Calculated properties

| crystal | system | theory | remark | d_avg of the bonds involved in the stretching mode [Å] | Cartesian interatomic force constant along the bond [eV/Å²] | hydrogen-bonded H···O separation [Å] |
|---|---|---|---|---|---|---|
| SiO2 (amorphous, surface OH: 4.1 nm⁻²) | band of the O-H stretch of hydrogen-bonded OH bonded to Hf and Si (one mode per cell) at the reacting site before the step O-H* + O-HfBr3* → (O)2HfBr2* + HBr (earlier: HfBr4 binds at O-H and loses Br as HBr), lateral cell size 1.5 nm² | r2SCAN+rVV10 | one small patch, and a learned potential made the glass | 0.980 | 40.9 | 2.01 |